| Compound | Symmetry | Case | Method | Remark | Result |
|---|---|---|---|---|---|
| hexagonal hafnium diboride | P6/mmm | Mo impurity, chemical-potential range limited by precipitation of the pure elements or by vacancies forming spontaneously, without other compounds as competing phases | optB86b-vdW on r2SCAN geometries | not checked against measurements; may not be converged with the cell's size; this route is in doubt | equilibrium activation energy for diffusion by the interstitial mechanism, relative to its most stable site (Hf-rich limit) 12.38 eV; equilibrium activation energy for diffusion by the interstitial mechanism, relative to its most stable site (B-rich limit) 15.50 eV |
| the reaction Al(N(CH3)2)2(Cp)* → Al(N(CH3)2)(Cp)* + N(CH3)2* on Al-terminated Ni2Al3(10-11) | - | - | harmonic transition-state theory on optB88-vdW//rev-vdW-DF2 | the same calculation in rev-vdW-DF2 missed its lab check on barriers | log10 of the reverse rate coefficient in s⁻¹ per surface site at 300 °C, for unit coverages of the reacting species 2.7; log10 of the reactive uptake coefficient per gas-surface collision at T = 300 °C 0.0 |
| the gas-phase protolysis SiCl3NH2 + NH3 → SiCl2(NH2)2 + HCl | - | - | r2SCAN-D4//ωB97X-D3(BJ) | - | enthalpy of reaction at 298 K 15.9 kJ/mol |
| ZnO:Mo (P6_3mc, N_Mo = 5.9×10²⁰ cm⁻³, substitutional on 1.39% of the Zn sublattice) | - | periodic dopant array, charge state q = 0, cell fixed to the undoped r2SCAN lattice, local symmetry 3m, no SOC | TASK on r2SCAN geometries | not checked against measurements | mean energy of the second-lowest minority-spin Mo d level in the conduction band above the valence band edge 4.75 eV; onset of the second-lowest minority-spin Mo-d level in the conduction band above E_VBM 4.55 eV; top of the second-lowest minority-spin Mo d level in the conduction band above the valence band edge 5.15 eV; occupied fraction of the second-lowest minority-spin Mo d-like level in the CB 0.0 %; Mo weight of the second-lowest minority-spin Mo d state in the conduction band 47 % |